Computed values

Crystal & Case & Functional & Result \\
\hline
product adduct in the gas-phase ligand-exchange reaction of HfCl$_4$ with In(CH$_3$)$_3$ to give Hf(CH$_3$)Cl$_3$ and In(CH$_3$)$_2$Cl & singlet state & ωB97X-D3(BJ) & In-Cl distance (bond that the reaction forms) 2.56 Å; In-Cl Mayer bond order (bond that the reaction forms) 0.46 \\
TS of the ligand exchange InCl$_3$(g) + BBr$_3$(g) → InBrCl$_2$(g) + BBr$_2$Cl(g) & singlet channel, step 1 out of 2 & ωB97X-D3(BJ) & In-Cl distance (bond that the reaction breaks) 2.36 Å; In-Cl Mayer bond order (bond that the reaction breaks) 0.79; B-Br distance (bond that the reaction breaks) 2.00 Å; B-Br Mayer bond order (bond that the reaction breaks) 1.05; In-Br distance (bond that the reaction forms) 2.72 Å; In-Br Mayer bond order (bond that the reaction forms) 0.38 \\